Computed values

We ran PBE on hexagonal CoRe₃(10-10) (space group P6₃/mmc) (4.6 Å film) and found that its vacuum work function is 4.7 eV.
We ran r²SCAN on tetragonal Au₂Mn(001) (space group I4/mmm) (13.0 Å film) and found that its vacuum work function is 4.7 eV.
When AuCu3-type Sn₃La(111) (5.6 Å film) is calculated with PBE, the vacuum work function is 3.7 eV.
We ran PBEsol on tetragonal Ga₂Zr₃(100) (space group P4/mbm) (10.9 Å film) and found that its vacuum work function is 3.7 eV.
When the (110) surface of PtNiAl2 (space group Pmmm) (10.6 Å film) is calculated with PBEsol, the vacuum work function is 4.9 eV.
We ran PBEsol on rhombohedral PdFe(11-20) (space group R-3m) (8.0 Å film) and found that its vacuum work function is 4.6 eV.
When the (110) surface of HfNiSi (space group F-43m) (10.1 Å film) is calculated with PW91, the vacuum work function is 3.7 eV.
We ran r²SCAN+D3(BJ) on fluorite-type CuAl₂(111) (space group Fm-3m) (16.5 Å film) and found that its vacuum work function is 4.4 eV.
We ran WC on cubic HgY(110) (space group Pm-3m) (15.6 Å film) and found that its vacuum work function is 2.8 eV.
Experiment gives Hf (P63/mmc) a work function of 3.6 eV (Richardson value, thermionic emission). We ran optB86b-vdW on face-centered cubic Hf(110) (18.7 Å film) and found that its vacuum work function is 3.5 eV.
When an isolated sheet of 1T-PtSe₂ (3 layers) is calculated with PBEsol, the vacuum work function is 4.8 eV.
When orthorhombic W₂VN₃(010) (space group Amm2) (4.3 Å film) is calculated with r²SCAN+SOC, the vacuum work function is 4.3 eV.
When an isolated sheet of rhombohedral GeSb₂Te₄ (space group R3m) (2 layers) is calculated with PBEsol (remark: doubtful), the vacuum work function is 5.2 eV.
When rhombohedral GaCuTe₂(11-20) (space group R-3m) (8.1 Å film) is calculated with PBE, the vacuum work function is 4.8 eV.
We ran PBE on a (100)-oriented slab of IrTiO₄ (about 10 Å thick ({110} on the underlying tetragonal axes), with S for the outermost O) and found that its vacuum work function is 6.2 eV.
When rock-salt CdO(001) (7.1 Å film) is calculated with PBEsol (remark: doubtful), the vacuum work function is 5.0 eV.